{"formula": "La₅PtTe₂ (lanthanum platinum telluride)", "sg": "Pbam", "xc": "r2SCAN+rVV10", "electrons per atom (filled shells, Te 5s)": 1.6, "band centre from the Fermi level (filled shells, Te 5s) [eV]": -12.31, "electrons per atom (filled shells, Te 5p)": 4.3, "band centre from the Fermi level (filled shells, Te 5p) [eV]": -4.15}
{"formula": "C₁₅H₁₄BrN₃O₄", "sg": "P2₁", "xc": "r2SCAN+rVV10", "electrons per atom (filled shells, C 2p)": 2.6, "band centre from the valence band top (filled shells, C 2p) [eV]": -5.24, "electrons per atom (filled shells, H 1s)": 0.7, "band centre from the valence band top (filled shells, H 1s) [eV]": -5.83, "electrons per atom (filled shells, O 2p)": 4.4, "band centre from the valence band top (filled shells, O 2p) [eV]": -3.72}
{"formula": "Bi₈Se₃ (bismuth selenide)", "sg": "R3̄m", "xc": "r2SCAN+rVV10", "electrons per atom (filled shells, Bi 6s)": 1.9, "band centre from the Fermi level (filled shells, Bi 6s) [eV]": -10.88, "electrons per atom (filled shells, Bi 6p)": 2.9, "band centre from the Fermi level (filled shells, Bi 6p) [eV]": -2.88, "electrons per atom (filled shells, Se 4p)": 4.5, "band centre from the Fermi level (filled shells, Se 4p) [eV]": -3.44}
{"formula": "Zr-Ni-Ga compound Zr₃Ni₁₂Ga", "sg": "P4/mmm", "xc": "DFT-r2SCAN", "electrons per atom (filled shells, Ga 4p)": 2.6, "band centre from the Fermi level (filled shells, Ga 4p) [eV]": -4.26}
{"formula": "Pr3Ni2Ga2", "sg": "Pbcm", "xc": "DFT-r2SCAN", "electrons per atom (filled shells, Pr 5d)": 2.3, "band centre from the Fermi level (filled shells, Pr 5d) [eV]": -1.88, "electrons per atom (filled shells, Ni 3d)": 8.9, "band centre from the Fermi level (filled shells, Ni 3d) [eV]": -1.83, "electrons per atom (filled shells, Ga 4s)": 1.2, "band centre from the Fermi level (filled shells, Ga 4s) [eV]": -6.47}
{"formula": "Mg-Pt-Sn compound MgPtSn₂", "sg": "Cmcm", "xc": "DFT-r2SCAN", "electrons per atom (filled shells, Pt 5d)": 9.1, "band centre from the Fermi level (filled shells, Pt 5d) [eV]": -4.17, "electrons per atom (filled shells, Sn 5s)": 1.5, "band centre from the Fermi level (filled shells, Sn 5s) [eV]": -7.84, "electrons per atom (filled shells, Sn 5p)": 2.9, "band centre from the Fermi level (filled shells, Sn 5p) [eV]": -4.07}
{"formula": "Mg-Al compound Mg₃Al₂", "sg": "P4₁32", "xc": "DFT-r2SCAN", "electrons per atom (filled shells, Al 3p)": 3.0, "band centre from the Fermi level (filled shells, Al 3p) [eV]": -3.37}
{"formula": "K₂Cu₂NpSe₄ (potassium copper neptunium selenide)", "sg": "C2/m", "xc": "r2SCAN+rVV10", "electrons per atom (filled shells, K 3p)": 6.0, "band centre from the valence band top (filled shells, K 3p) [eV]": -14.42, "electrons per atom (filled shells, Cu 3d)": 9.7, "band centre from the valence band top (filled shells, Cu 3d) [eV]": -2.15, "electrons per atom (filled shells, Np 6d)": 2.4, "electrons per atom (filled shells, Np 5f)": 4.0}
{"formula": "Pd₃Ge (palladium germanide)", "sg": "Pm3̄m", "xc": "DFT-r2SCAN", "electrons per atom (filled shells, Pd 4d)": 9.3, "band centre from the Fermi level (filled shells, Pd 4d) [eV]": -2.87, "electrons per atom (filled shells, Ge 4s)": 1.5, "band centre from the Fermi level (filled shells, Ge 4s) [eV]": -8.54, "electrons per atom (filled shells, Ge 4p)": 2.5, "band centre from the Fermi level (filled shells, Ge 4p) [eV]": -4.47}
{"formula": "InZrBr₅ (indium zirconium bromide)", "sg": "C2/c", "xc": "r2SCAN+rVV10", "electrons per atom (filled shells, In 5s)": 2.0, "band centre from the valence band top (filled shells, In 5s) [eV]": -2.16, "electrons per atom (filled shells, In 5p)": 0.8, "electrons per atom (filled shells, Zr 4d)": 2.5, "electrons per atom (filled shells, Br 4p)": 5.3, "band centre from the valence band top (filled shells, Br 4p) [eV]": -2.25}
{"formula": "Cs₃NbBr₇ (cesium niobium bromide)", "sg": "Cm", "xc": "r2SCAN+rVV10", "electrons per atom (filled shells, Cs 5p)": 6.0, "band centre from the valence band top (filled shells, Cs 5p) [eV]": -8.28, "electrons per atom (filled shells, Nb 4d)": 3.6, "electrons per atom (filled shells, Br 4p)": 5.5, "band centre from the valence band top (filled shells, Br 4p) [eV]": -2.83}
{"formula": "Sc₄GeTe₂S", "sg": "P2/m", "xc": "DFT-r2SCAN", "electrons per atom (filled shells, Te 5s)": 1.7, "band centre from the Fermi level (filled shells, Te 5s) [eV]": -12.37, "electrons per atom (filled shells, Te 5p)": 4.7, "band centre from the Fermi level (filled shells, Te 5p) [eV]": -3.97, "electrons per atom (filled shells, S 3p)": 4.8, "band centre from the Fermi level (filled shells, S 3p) [eV]": -5.39}